(101)-oriented alpha-cristobalite SiO2 with 4.9 Q3 Si-OH surface sites per nm², band of the antisymmetric N-C stretch of CH3 bonded to N (mixed with the rock of CH3 bonded to N; the higher in wavenumber of 2 such; one mode per cell) at the reacting site after the step O-HfCl3* + Me2NNH2 → O-HfCl2(NHNMe2)* + HCl (earlier: HfCl4 binds at O-H and loses Cl as HCl), cell area 1.6 nm²; rev-vdW-DF2 (remark: the product may have lower forms); mean length of the stretching bonds 1.475 Å